{"compound": "ZB gallium(III) arsenide", "system": "Zn_Ga center", "method": "DD-RSH-CAM", "d_NN(Zn–As) at q = -1 [Å]": 2.45, "displacement of Zn from the lattice site in charge state -1 [Å]": 0.02}